First-principles data

We ran Boltzmann equation in PET-MAD, on a structure that the potential relaxed and DFT didn't on MgZnSeS in P3m1, #156 (temperature: 300) and found that its relative coherence contribution to the lattice thermal conductivity at 300 K (BTE, machine-learned potential) is 0.72 %, its relative contribution of four-phonon processes to the scattering of heat-carrying modes at 300 K, from the Boltzmann transport equation with a machine-learned potential is 10.1 %, its phonon mean free path at 50% cumulative lattice thermal conductivity at 300 K (BTE, machine-learning potential) is 77.3 nm, its κ_lat (a axis, 300 K, MLIP-BTE) is 17.77 W m-1 K-1, its BTE-calculated LTC along the b axis at 300 K using a machine-learning force field (MLFF) is 17.77 W m-1 K-1 and its κ_L,c(300 K) from MLIP + phonon BTE is 8.28 W m-1 K-1.
When GaCrF6 in P312, #149 (temperature: 300) is calculated with Boltzmann equation in PET-OMat, on a structure that the potential relaxed and DFT didn't, the relative coherence contribution to the lattice thermal conductivity at 300 K (BTE, machine-learned potential) is 2.67 %, the relative contribution of four-phonon processes to the scattering of heat-carrying modes at 300 K, from the Boltzmann transport equation with a machine-learned potential is 6.1 %, the phonon mean free path at 50% cumulative lattice thermal conductivity at 300 K (BTE, machine-learning potential) is 37.6 nm, the κ_lat (a axis, 300 K, MLIP-BTE) is 9.56 W m-1 K-1, the BTE-calculated LTC along the b axis at 300 K using a machine-learning force field (MLFF) is 9.56 W m-1 K-1 and the κ_L,c(300 K) from MLIP + phonon BTE is 14.88 W m-1 K-1.
When MgZn3O4 in P3m1, #156 (temperature: 300, grain: 20) is calculated with Boltzmann equation in PET-MAD, on a structure that the potential relaxed and DFT didn't, the relative coherence contribution to the lattice thermal conductivity at 300 K (BTE, machine-learned potential) is 0.55 %, the relative contribution of four-phonon processes to the scattering of heat-carrying modes at 300 K, from the Boltzmann transport equation with a machine-learned potential is 8.1 %, the phonon mean free path at 50% cumulative lattice thermal conductivity at 300 K (BTE, machine-learning potential) is 93.8 nm, the κ_lat (a axis, 300 K, MLIP-BTE) is 40.53 W m-1 K-1, the BTE-calculated LTC along the b axis at 300 K using a machine-learning force field (MLFF) is 40.53 W m-1 K-1 and the κ_L,c(300 K) from MLIP + phonon BTE is 27.76 W m-1 K-1.
We ran Boltzmann equation in PET-MAD, on a structure that the potential relaxed and DFT didn't on YZrCoNiSb2 in R3m (temperature: 300) and found that its relative coherence contribution to the lattice thermal conductivity at 300 K (BTE, machine-learned potential) is 1.72 %, its relative contribution of four-phonon processes to the scattering of heat-carrying modes at 300 K, from the Boltzmann transport equation with a machine-learned potential is 5.2 %, its phonon mean free path at 50% cumulative lattice thermal conductivity at 300 K (BTE, machine-learning potential) is 27.3 nm, its κ_lat (a axis, 300 K, MLIP-BTE) is 9.79 W m-1 K-1, its BTE-calculated LTC along the b axis at 300 K using a machine-learning force field (MLFF) is 9.79 W m-1 K-1 and its κ_L,c(300 K) from MLIP + phonon BTE is 7.76 W m-1 K-1.
When Cu3Mg2TaO6 in C2/m, #12 (temperature: 300) is calculated with Boltzmann equation in PET-MAD, on a structure that the potential relaxed and DFT didn't, the relative coherence contribution to the lattice thermal conductivity at 300 K (BTE, machine-learned potential) is 5.39 %, the relative contribution of four-phonon processes to the scattering of heat-carrying modes at 300 K, from the Boltzmann transport equation with a machine-learned potential is 17.3 %, the phonon mean free path at 50% cumulative lattice thermal conductivity at 300 K (BTE, machine-learning potential) is 15.6 nm, the κ_lat (a axis, 300 K, MLIP-BTE) is 4.63 W m-1 K-1, the BTE-calculated LTC along the b axis at 300 K using a machine-learning force field (MLFF) is 3.60 W m-1 K-1 and the κ_L,c(300 K) from MLIP + phonon BTE is 8.04 W m-1 K-1.
We ran Boltzmann equation in PET-MAD, on a structure that the potential relaxed and DFT didn't on LiCu2VSe4 in P-42m, #111 (temperature: 300) and found that its relative coherence contribution to the lattice thermal conductivity at 300 K (BTE, machine-learned potential) is 1.07 %, its relative contribution of four-phonon processes to the scattering of heat-carrying modes at 300 K, from the Boltzmann transport equation with a machine-learned potential is 18.4 %, its phonon mean free path at 50% cumulative lattice thermal conductivity at 300 K (BTE, machine-learning potential) is 65.7 nm, its κ_lat (a axis, 300 K, MLIP-BTE) is 7.07 W m-1 K-1, its BTE-calculated LTC along the b axis at 300 K using a machine-learning force field (MLFF) is 7.07 W m-1 K-1 and its κ_L,c(300 K) from MLIP + phonon BTE is 2.16 W m-1 K-1.
When Al3AsSe3 in Cm (temperature: 300) is calculated with Boltzmann equation in PET-MAD, on a structure that the potential relaxed and DFT didn't, the relative coherence contribution to the lattice thermal conductivity at 300 K (BTE, machine-learned potential) is 0.50 %, the relative contribution of four-phonon processes to the scattering of heat-carrying modes at 300 K, from the Boltzmann transport equation with a machine-learned potential is 8.7 %, the phonon mean free path at 50% cumulative lattice thermal conductivity at 300 K (BTE, machine-learning potential) is 79.3 nm, the κ_lat (a axis, 300 K, MLIP-BTE) is 10.33 W m-1 K-1, the BTE-calculated LTC along the b axis at 300 K using a machine-learning force field (MLFF) is 17.42 W m-1 K-1 and the κ_L,c(300 K) from MLIP + phonon BTE is 8.88 W m-1 K-1.
We ran Boltzmann equation in PET-MAD, on a structure that the potential relaxed and DFT didn't on YNb3O6 in P-62m, #189 (temperature: 300) and found that its relative coherence contribution to the lattice thermal conductivity at 300 K (BTE, machine-learned potential) is 0.63 %, its relative contribution of four-phonon processes to the scattering of heat-carrying modes at 300 K, from the Boltzmann transport equation with a machine-learned potential is 2.8 %, its phonon mean free path at 50% cumulative lattice thermal conductivity at 300 K (BTE, machine-learning potential) is 70.6 nm, its κ_lat (a axis, 300 K, MLIP-BTE) is 37.45 W m-1 K-1, its BTE-calculated LTC along the b axis at 300 K using a machine-learning force field (MLFF) is 37.45 W m-1 K-1 and its κ_L,c(300 K) from MLIP + phonon BTE is 17.67 W m-1 K-1.
When MgAlSbTe in R3m (temperature: 300) is calculated with Boltzmann equation in PET-MAD, on a structure that the potential relaxed and DFT didn't, the relative coherence contribution to the lattice thermal conductivity at 300 K (BTE, machine-learned potential) is 0.23 %, the relative contribution of four-phonon processes to the scattering of heat-carrying modes at 300 K, from the Boltzmann transport equation with a machine-learned potential is 19.6 %, the phonon mean free path at 50% cumulative lattice thermal conductivity at 300 K (BTE, machine-learning potential) is 112.5 nm, the κ_lat (a axis, 300 K, MLIP-BTE) is 21.11 W m-1 K-1, the BTE-calculated LTC along the b axis at 300 K using a machine-learning force field (MLFF) is 21.11 W m-1 K-1 and the κ_L,c(300 K) from MLIP + phonon BTE is 14.66 W m-1 K-1.
We ran Boltzmann equation in PET-MAD, on a structure that the potential relaxed and DFT didn't on LiGa3N3H in P3m1 (temperature: 300) and found that its relative coherence contribution to the lattice thermal conductivity at 300 K (BTE, machine-learned potential) is 0.28 %, its relative contribution of four-phonon processes to the scattering of heat-carrying modes at 300 K, from the Boltzmann transport equation with a machine-learned potential is 5.5 %, its phonon mean free path at 50% cumulative lattice thermal conductivity at 300 K (BTE, machine-learning potential) is 141.6 nm, its κ_lat (a axis, 300 K, MLIP-BTE) is 62.82 W m-1 K-1, its BTE-calculated LTC along the b axis at 300 K using a machine-learning force field (MLFF) is 62.82 W m-1 K-1 and its κ_L,c(300 K) from MLIP + phonon BTE is 6.17 W m-1 K-1.
We ran Boltzmann equation in PET-MAD, on a structure that the potential relaxed and DFT didn't on B2Te2O9 in P2/c (temperature: 300) and found that its relative coherence contribution to the lattice thermal conductivity at 300 K (BTE, machine-learned potential) is 21.31 %, its relative contribution of four-phonon processes to the scattering of heat-carrying modes at 300 K, from the Boltzmann transport equation with a machine-learned potential is 23.2 %, its phonon mean free path at 50% cumulative lattice thermal conductivity at 300 K (BTE, machine-learning potential) is 7.7 nm, its κ_lat (a axis, 300 K, MLIP-BTE) is 2.67 W m-1 K-1, its BTE-calculated LTC along the b axis at 300 K using a machine-learning force field (MLFF) is 2.10 W m-1 K-1 and its κ_L,c(300 K) from MLIP + phonon BTE is 1.89 W m-1 K-1.
When La2MoO6 in C2/c, #15 (temperature: 300) is calculated with Boltzmann equation in PET-MAD, on a structure that the potential relaxed and DFT didn't, the relative coherence contribution to the lattice thermal conductivity at 300 K (BTE, machine-learned potential) is 38.66 %, the relative contribution of four-phonon processes to the scattering of heat-carrying modes at 300 K, from the Boltzmann transport equation with a machine-learned potential is 11.4 %, the phonon mean free path at 50% cumulative lattice thermal conductivity at 300 K (BTE, machine-learning potential) is 7.9 nm, the κ_lat (a axis, 300 K, MLIP-BTE) is 1.28 W m-1 K-1, the BTE-calculated LTC along the b axis at 300 K using a machine-learning force field (MLFF) is 1.29 W m-1 K-1 and the κ_L,c(300 K) from MLIP + phonon BTE is 1.50 W m-1 K-1.
When NaCaBi in P63/mmc (temperature: 300) is calculated with Boltzmann equation in PET-MAD, on a structure that the potential relaxed and DFT didn't, the relative coherence contribution to the lattice thermal conductivity at 300 K (BTE, machine-learned potential) is 10.00 %, the relative contribution of four-phonon processes to the scattering of heat-carrying modes at 300 K, from the Boltzmann transport equation with a machine-learned potential is 9.0 %, the phonon mean free path at 50% cumulative lattice thermal conductivity at 300 K (BTE, machine-learning potential) is 8.6 nm, the κ_lat (a axis, 300 K, MLIP-BTE) is 0.96 W m-1 K-1, the BTE-calculated LTC along the b axis at 300 K using a machine-learning force field (MLFF) is 0.96 W m-1 K-1 and the κ_L,c(300 K) from MLIP + phonon BTE is 1.56 W m-1 K-1.
We ran Boltzmann equation in PET-OMat, on a structure that the potential relaxed and DFT didn't on Ti2Pt2SnSi in I-42d, #122 (temperature: 300) and found that its relative coherence contribution to the lattice thermal conductivity at 300 K (BTE, machine-learned potential) is 2.30 %, its relative contribution of four-phonon processes to the scattering of heat-carrying modes at 300 K, from the Boltzmann transport equation with a machine-learned potential is 3.2 %, its phonon mean free path at 50% cumulative lattice thermal conductivity at 300 K (BTE, machine-learning potential) is 119.7 nm, its κ_lat (a axis, 300 K, MLIP-BTE) is 14.84 W m-1 K-1, its BTE-calculated LTC along the b axis at 300 K using a machine-learning force field (MLFF) is 14.84 W m-1 K-1 and its κ_L,c(300 K) from MLIP + phonon BTE is 13.64 W m-1 K-1.
We ran Boltzmann equation in PET-MAD, on a structure that the potential relaxed and DFT didn't on CsCuCdSiTe4 in P31, #144 (temperature: 300) and found that its relative coherence contribution to the lattice thermal conductivity at 300 K (BTE, machine-learned potential) is 18.57 %, its relative contribution of four-phonon processes to the scattering of heat-carrying modes at 300 K, from the Boltzmann transport equation with a machine-learned potential is 7.1 %, its phonon mean free path at 50% cumulative lattice thermal conductivity at 300 K (BTE, machine-learning potential) is 40.8 nm, its κ_lat (a axis, 300 K, MLIP-BTE) is 0.82 W m-1 K-1, its BTE-calculated LTC along the b axis at 300 K using a machine-learning force field (MLFF) is 0.82 W m-1 K-1 and its κ_L,c(300 K) from MLIP + phonon BTE is 0.84 W m-1 K-1.
When ZnAs2 in P41212 (temperature: 300) is calculated with Boltzmann equation in PET-MAD, on a structure that the potential relaxed and DFT didn't, the relative coherence contribution to the lattice thermal conductivity at 300 K (BTE, machine-learned potential) is 1.75 %, the relative contribution of four-phonon processes to the scattering of heat-carrying modes at 300 K, from the Boltzmann transport equation with a machine-learned potential is 6.4 %, the phonon mean free path at 50% cumulative lattice thermal conductivity at 300 K (BTE, machine-learning potential) is 221.3 nm, the κ_lat (a axis, 300 K, MLIP-BTE) is 11.18 W m-1 K-1, the BTE-calculated LTC along the b axis at 300 K using a machine-learning force field (MLFF) is 11.18 W m-1 K-1 and the κ_L,c(300 K) from MLIP + phonon BTE is 8.53 W m-1 K-1.